1. orthorhombic Au3 Sn3 Sr1 [Pmmn, orthorhombic]: PBEsol incompressibility 70 GPa
2. tetragonal Fe4 Rh5 Zn1 [P4/mmm, tetragonal]: PET-OMat-S (machine-learned potential) incompressibility 182 GPa